Calculated properties

| formula | space group | system | functional | remark | result |
|---|---|---|---|---|---|
| the reaction CH3CHCH2* → CH2CHCH2* + H* on Ir(211) precovered with 3.7 O per nm² | - | 1.09 nm² cell | harmonic transition-state theory on RPBE//rev-vdW-DF2 | the barrier may be too high, as the path starts above the reactants' lowest state; any barrier to entering the layer is left out | log₁₀ of the reaction probability per gas-surface collision at 300 °C, without blocking by the layer -6.8 |
| non-crystalline Al2O3 with 7.2 surface OH groups per square nanometer | - | reaction O-H* + WF6 → O-WF5* + HF, 1.11 nm² cell | ωB97M-V//r2SCAN+rVV10 | r2SCAN+rVV10 missed its lab check on barriers; a higher saddle may lie on the way; one patch of a glass that a learned potential made; other bonds change too; the slab has a lower form | transition-state level, with the zero of energy at the separated reactants -0.66 eV |
| nitrogen incorporated in place of oxygen in an amorphous In-Ga-O network (In-to-Ga ratio of 1 to 1) | - | at an O site originally bonded to Ga at 1.82 Å, Ga at 2.01 Å, In at 2.16 Å, In at 2.20 Å, Fermi level at the conduction band minimum, against ½N2 and ½O2 | HSE06 | a learned potential made the glass; not checked against measurements, and a related check on crystals missed; one site in one model; includes a lasting rearrangement of the glass | charged-state formation energy (q = -1) 4.08 eV |
| gas-phase dissociative ionization e⁻ + BMe3 → BMe2 + CH3⁺ + 2 e⁻ | - | - | CCSD(T)//ωB97X-D3(BJ) | not checked against measurements | thermochemical onset at 0 K 14.21 eV |
| cubic GaP (gallium phosphide) | No. 216 | substitutional Se solute on the P site at a coherent (111) twin boundary, a rotation twin, charge +1 | r2SCAN (VASP) | - | Bader charge of Se at the site nearest the fault plane -0.8 e; closest selenium–gallium contact at the position nearest the plane of the fault 2.531 Å; Se off-site displacement (site nearest the fault plane) 0.00 Å; net atomic charge of Se from Bader analysis, far from the fault -0.7 e; distance from Se to its nearest Ga neighbor in the bulk-like region far from the fault 2.530 Å; Se off-site displacement (far from the fault plane) 0.00 Å |
| gaseous Ta(OEt)5⁻ | - | doublet, anion of: pentaethoxotantalum | ωB97X-D3(BJ) | the ion is at best metastable | ZPE 9.533 eV |
| reaction Rh(acac)(CO)2* → Rh(CO)2* + acac* on Rh(111) precovered with 23.5 B per nm² | - | 1.57 nm² cell, acac: acetylacetonate | harmonic transition-state theory on RPBE//rev-vdW-DF2 | the layer has a lower arrangement that the search missed; the saddle has no imaginary mode on a rigid slab; the surface itself rearranges; the search may have missed a lower arrangement of the layer; may be too fast, as any rise to the separated fragments isn't counted | common logarithm of the reaction probability per molecule striking the surface from the gas at 300 °C -13.5 |
| bare Cu(111) | - | reaction [C5H7O2]* + Hf(NEtMe)4 → NEtMe* + [C5H7O2]Hf(NEtMe)3* (Hf(NEtMe)4 = tetrakis(ethylmethylamido)hafnium) at a full inhibitor layer of acetylacetone (enol) (bound by Hacac → C5H7O2* + ½ H2; 2.7 per nm²), less one molecule per cell,, 1.48 nm² cell, gas at 10 Pa | transition-state theory on optB88-vdW//r2SCAN+rVV10 | not checked against measurements; a product has no bond to the surface, and might desorb; from a constrained structure, not a true saddle; with estimated vibrations | log10 of the rate constant of the reverse reaction in s⁻¹ at 250 °C 2.8 |
| the gas-phase reaction Al(C2H5)2(EtCp) → Al(C2H5)2(CH3) + cyclo[C(CH2)CHCHCHCH] | - | - | PBE0-D3(BJ) | a bond opens before this saddle, over an unknown barrier | imaginary frequency of the transition state (magnitude) 374 cm⁻¹; r‡(C–C), breaking bond 2.179 Å; transition-state Al–C bond length for the bond being broken 2.211 Å; length of the forming Al-C bond in the transition state 2.139 Å |
| O interstitial in amorphous In-Zn-O (In:Zn = 1:3) | - | at a site where it rests at charge 0 as a peroxide ion, with O bonded to Zn at 1.98 Å, Zn at 2.04 Å, Zn at 2.42 Å, and O bonded to Zn at 1.98 Å, Zn at 2.04 Å | HSE06 (relaxed in HSE06) | a learned potential made the glass; not checked against measurements, and a related check on crystals missed; one site in one model | effective electron–electron correlation energy U -1.13 eV |
| cubic ordered In0.75Al0.25As | No. 215 | Ta interstitial, an ordered alloy, with the pure elements as reservoirs | HSE06 | a lower state may be missing; a hybrid suits this metal reservoir poorly; not checked against measurements | midgap formation energy 3.43 eV; most stable charge state with the Fermi level at midgap 3 e; charge-state +4 formation energy (EF at the VB maximum) 1.50 eV; charge-state +3 formation energy (EF at the VB maximum) 1.87 eV; charge-state +2 formation energy (EF at the VB maximum) 2.53 eV; charge-state +1 formation energy (EF at the VB maximum) 3.25 eV |
| hexagonal AlN (aluminum nitride) | No. 186 | lattice N atom given an initial recoil energy, wurtzite structure, bonded to 4 Al, 192-atom cell at 0 K, kicked along [-1 0.57 0.43 0.55], 33° from pointing at a bonded neighbour, on a line that passes 1.0 Å from the Al atom 1.6 Å ahead | r2SCAN molecular dynamics | - | largest single-atom E_kin excluding the struck atom, following a recoil of 11.9 eV 2.6 eV; largest single-atom E_kin excluding the struck atom, following a recoil of 17.2 eV 3.5 eV; largest single-atom E_kin excluding the struck atom, following a recoil of 18.8 eV 3.7 eV; largest single-atom E_kin excluding the struck atom, following a recoil of 20.6 eV 3.9 eV |
| amorphous TiO2 with 4.1 OH per nm² | - | tetrakis(dimethylamido)hafnium adsorbed on a full inhibitor layer of pyridine (bound by pyridine + H* → C5H6N*; 1.4 per nm²), less one molecule per cell,, 1.46 nm² cell | transition-state theory on HSE06-D3(BJ)//r2SCAN+rVV10 | not checked against measurements; one patch of a glass that a learned potential made; with estimated vibrations | activation energy of non-dissociative desorption at 250 °C (Arrhenius) 2.30 eV; log10(k_des/s⁻¹) for molecular desorption at 150 °C -4.4; log10(k_des/s⁻¹) for molecular desorption at 250 °C 0.8; log10(k_des/s⁻¹) for molecular desorption at 350 °C 4.4 |
| beta-gallium oxide | - | Mo at the Ga position, in its lowest form at each charge | r2SCAN | its two charges lie on unlike sites or axes; not checked against measurements | charge-state transition level (2+/3+) referenced to the VBM 0.67 eV; rate of change with pressure of ET − EV for the (+3/+2) level -20 meV/GPa; d[EC − ε(+3/+2)]/dP 65 meV/GPa |
| gaseous WCl5(NH2)⁻ | - | doublet, anion of: amidopentachlorotungsten | ωB97X-D3(BJ) | - | ZPE 0.883 eV |
| Me-amd* + SiH3* formation from SiH3N(C(CH3)(NCH3))(CH3)* on (111)-oriented, Ni/Si-terminated NiSi | - | Me-amd: N,N'-dimethylacetamidinate | r2SCAN+rVV10//rev-vdW-DF2 | not checked against measurements | energy of reaction with all species adsorbed separately -0.41 eV |
| SiOCH model surface of methylated a-SiO2 (2.8 Si-CH3/nm², 1.4 OH/nm²) | - | reaction OH* + toluidine → C7H8N* + H2O (toluidine = p-toluidine), 1.45 nm² cell | r2SCAN+rVV10 | this method missed its lab check on barriers; one patch of a glass that a learned potential made; the slab may have a lower form | activation barrier from the adsorbed state 1.92 eV; transition-state level, with the zero of energy at the separated reactants 0.89 eV |
| gaseous IrCl3Br | - | name: bromotrichloroiridium | binary-encounter-Bethe (BEB) theory on Hartree-Fock orbitals with an ωB97M-V threshold | not checked against measurements; Hartree-Fock's electronic state may differ from DFT's; a ground state's spin is unsure | total ionization cross section at an incident electron energy of 12 eV 0.144 Å²; total ionization cross section at an incident electron energy of 15 eV 1.75 Å²; total ionization cross section at an incident electron energy of 20 eV 5.71 Å²; total ionization cross section at an incident electron energy of 30 eV 11.2 Å²; total ionization cross section at an incident electron energy of 50 eV 15.7 Å²; total ionization cross section at an incident electron energy of 70 eV 16.5 Å² |
| non-crystalline In–Ga–Zn oxide with [In]:[Ga]:[Zn] = 2:1:1 | - | O atom (bonded to 1 In and 2 Ga at 1.84 to 2.06 Å), defect-free, quenched sample 3 | LAK on r2SCAN geometries | such values missed their lab check; a learned potential made the glass | C_Q(¹⁷O) 4.80 MHz |
| the gas-phase reaction Ir(allyl)(C2H4)2 → Ir(C2H4)2 + allyl | - | - | a collision-limit estimate on PBE0-D3(BJ) | not checked against measurements | upper-bound log10 k(p→∞) at 200 °C, with k in s⁻¹ -9.1; upper-bound log10 k(p→∞) at 300 °C, with k in s⁻¹ -4.1; upper-bound log10 k(p→∞) at 400 °C, with k in s⁻¹ -0.6 |
| CuAu-type In0.5Ga0.5As | - | vacancy on the As sublattice, In and Ga in alternate (001) planes (the real alloy is mostly random), charge +1 | r2SCAN | the vacancy's electrons may be shared out unevenly | mean QTAIM charge q(In) of 2 atoms 2.1 Å from the centre of the defect 0.49 e; mean QTAIM charge q(Ga) of 2 atoms 3.0 Å from the centre of the defect 0.60 e; mean QTAIM charge q(As) of 2 atoms 3.9 Å from the centre of the defect -0.66 e; mean QTAIM charge q(As) of 4 atoms 4.0 Å from the centre of the defect -0.69 e; mean QTAIM charge q(As) of 6 atoms 4.3 Å from the centre of the defect -0.69 e |
| bare, unpassivated (-111) surface of the monoclinic polymorph of ZrO2 | - | surface O atom (bonded to 4 Zr; 2.1 Å below the surface's top heavy atom; one of 6 alike) | r2SCAN+rVV10 | - | shortest O-Zr bond distance 2.12 Å; max. O-Zr bond distance 2.34 Å |
| O adsorbed on clean Ru(10-10), coverage 4.4 nm⁻² | - | 0.92 nm² cell | r2SCAN+rVV10 | from a provisional projection; r2SCAN+rVV10's magnetism here may be an artefact | average ICOHP of the O-Ru bonds for added O coordinated to 3 Ru -3.40 eV; mean ICOBI per O–Ru bond, added O with 3 Ru neighbors 0.46 |
| O interstitial in amorphous In-Ga-O (In:Ga = 1:5) | - | at a site where it rests at charge 0 as a peroxide ion, with O bonded to Ga at 1.96 Å, Ga at 1.98 Å, and O bonded to In at 2.06 Å, In at 2.26 Å, Fermi level at the conduction band minimum, against ½O2 | HISS | a learned potential made the glass; not checked against measurements, and a related check on crystals missed; one site in one model | charged-state formation energy (q = 0) 1.00 eV; charged-state formation energy (q = -2) -2.78 eV |